A phosphorus–hydrogen defect pair (P(N)–H(i)) in wurtzite GaN (space group P63mc, no. 186) (q = 0, S = 1/2, approximate Cs symmetry) was studied in DD-PBE0 on HSE06 geometries (remark: this charge is never the stable one), where its sum of Ga atomic spin populations equals 0.26 electrons, its sum of H atomic spin populations equals 0.35 electrons, its sum of N atomic spin populations equals 0.23 electrons and its sum of P atomic spin populations equals 0.16 electrons.
Within PBEsol on HSE06 geometries, a silicon–vacancy defect pair (Si(Ga)–V(Ga)) in ZnGaInO4 (space group P2/m, no. 10) (row-ordered Ga/Zn, q = -1, S = 1/2, approximately C1 symmetry) (remark: this charge is never the stable one) is found to have a sum of Ga atomic spin populations of -0.01 electrons, a sum of In atomic spin populations of 0.00 electrons, a sum of O atomic spin populations of 0.92 electrons, a sum of Si atomic spin populations of 0.00 electrons and a sum of Zn atomic spin populations of 0.09 electrons.
A nickel-on-gallium substitution in monoclinic Ga2O3 (charge -1, spin 1, on the Ga site with 6 O at a mean 2.00 Å, about Cs symmetry) was studied in r2SCAN on HSE06 geometries, where its sum of Ga atomic spin populations equals 0.02 electrons, its sum of Ni atomic spin populations equals 1.69 electrons and its sum of O atomic spin populations equals 0.29 electrons.